DFT results

Crystal & Space group & System & Method & Electron affinity [eV] \\
\hline
PtSSe & P21/m & atomically thin sheet, layer number N = 1 & LDA & 4.64 \\